rhombohedral Y3Pt7Ag2 (R-3m); DFT-r2SCAN; D(E_F): 0.58 per eV per atom
tetragonal MnRh4ZnGa2 (P4/mmm); DFT-r2SCAN; N_3d(E_F) of Mn in states/(eV·Mn atom): 0.33; N_4d(E_F) of Rh in states/(eV·Rh atom): 0.55; N_3d(E_F) of Zn in states/(eV·Zn atom): 0.012; N_4s(E_F) of Ga in states/(eV·Ga atom): 0.029; N_4p(E_F) of Ga in states/(eV·Ga atom): 0.13